Simulation summary

When the (001) surface of orthorhombic NiCu (Pmmn) (Cu termination above Ni) is calculated with DFT (r2SCAN), the work function Φ is 4.5 eV.
When the (20-1) surface of monoclinic CsAg3Se2 (C2/m) (Ag termination above AgSe, from the bulk band edges) is calculated with hybrid DFT (HSE06), the electron affinity (EA) is 3.6 eV.
We ran hybrid DFT (HSE06) on the (010) surface of double perovskite Nd2CoMnO6 (O termination above O and Nd, from the bulk band edges) (remark: 4f levels left out) and found that its VBM depth below vacuum is 6.4 eV.
We ran r2SCAN+rVV10 on NpBr2F (R3m) and found that its Np local moment is 3.49 μ_B.
When a vanadium dopant on a Nb site in cubic Ba2GaNbO6 (Fm-3m) is calculated with hybrid DFT (HSE06) (remark: further charges may be stable), the charge-state transition level (2+/0) referenced to the VBM is 1.00 eV, the charge-state transition level (2+/0) under the CBM is 3.81 eV, the charge-state transition level (0/−) referenced to the VBM is 2.26 eV, the charge-state transition level (0/−) under the CBM is 2.55 eV, the charge-state transition level (−/2−) referenced to the VBM is 3.07 eV and the charge-state transition level (−/2−) under the CBM is 1.74 eV.
When the (111) surface of Heusler Pd2HfSn (Fm-3m) (ending in Pd over Hf) is calculated with DFT (r2SCAN), the work function Φ is 4.5 eV.
When Sn on In's site next to a vacancy of Ga in InGaZnO4 (P2/m) (an ordered alloy) is calculated with DFT (r2SCAN) (remark: Sn_In–v_Ga(+2) can rearrange into a lower defect; the host may rearrange around Sn_In–v_Ga(+2); the host may rearrange around Sn_In–v_Ga(+1)), the charge-state transition level (2+/+) referenced to the VBM is -0.33 eV.
We ran hybrid DFT (HSE06) on the (110) surface of orthorhombic Rb4Mg3H10 (Cmce) (H termination above Mg, from the bulk band edges) and found that its electron affinity (EA) is 0.5 eV.